| crystal | symmetry | theory | energy of formation [eV/atom] |
|---|---|---|---|
| RuMo2Se4 | P1 | r2SCAN+rVV10 | -0.6 |